{"compound": "LiCuGa₂O₄", "space_group": "P6̄m2", "method": "DFT-r2SCAN", "remark": "doubtful", "hole mass (harmonic mean over directions) [m_e]": 5.521}